Computed values

Compound & Space group & System & Theory & Remark & Result \\
\hline
diamond cubic Si & - & substitutional sulfur neighboring an interstitial fluorine atom, charge 0, C1 but nearly Cs symmetry, atom: the defect's S, with 3 Si and 1 F as neighbours & DFT-r2SCAN & a nearby empty level may soften the modes too much & on-site force constant along the stiffest axis (all other atoms fixed) 8.85 eV/Å²; on-site force constant along the intermediate principal axis (all other atoms fixed) 8.40 eV/Å²; smallest eigenvalue of the on-site force-constant matrix with all other atoms held fixed 7.31 eV/Å² \\
diamond-cubic Ge & Fd$\bar{3}$m, cubic & substitutional osmium, lowest-energy configuration for each charge state & DFT-HSE06 & - & change in defect formation energy at -2% biaxial strain in the (001) plane, most favorable orientation, charge state -1, Fermi level at the VBM -211 meV \\